Computed values

HSE06+D3(BJ) predicts that VSe<sub>2</sub> (vanadium(IV) selenide) (P6<sub>3</sub>mc, No. 186) (on the lattice of TaSe2) has an electronic DOS in a window of about ±0.4 eV centered on the Fermi energy of 0.127 states/eV per atom, a spin polarisation near the Fermi level of 48.11 % and a largest local spin magnetic moment μ<sub>spin</sub> of 1.388 μ_B.
SCAN predicts that WN (tungsten mononitride) (P6<sub>3</sub>mc, No. 186) (-0.8% biaxial strain in the (0001) plane) has an electronic DOS in a window of about ±0.4 eV centered on the Fermi energy of 0.375 states/eV per atom.
LDA gives ordered AlP<sub>0.5</sub>As<sub>0.5</sub> (P-3m1, No. 164) an electronic DOS in a window of about ±0.4 eV centered on the Fermi energy of 0.204 states/eV per atom.
revTPSS gives ordered Mo₀.₅W₀.₅Ir₃Ge₄ (R3) an electronic DOS in a window of about ±0.4 eV centered on the Fermi energy of 0.476 states/eV per atom.
PBEsol gives RhAgCu<sub>6</sub> (Pmm2, No. 25) an electronic DOS in a window of about ±0.4 eV centered on the Fermi energy of 0.500 states/eV per atom.
LDA gives Si3C2Ge (C222) (at 9 GPa) an electronic DOS in a window of about ±0.4 eV centered on the Fermi energy of 0.108 states/eV per atom.
HSEsol predicts that Ni2Fe2Co2Pd (Cm) (R3m order with 0% unlike pairs) (remark: doubtful: the cells may be in different spin or electronic states, so their differences needn't come from the stated change) has an electronic DOS in a window of about ±0.4 eV centered on the Fermi energy of 0.492 states/eV per atom, a spin polarisation near the Fermi level of -55.91 % and a largest local spin magnetic moment μ<sub>spin</sub> of 3.219 μ_B.
r²SCAN gives La2CoGa10 (I4/mmm) an electronic DOS in a window of about ±0.4 eV centered on the Fermi energy of 0.296 states/eV per atom.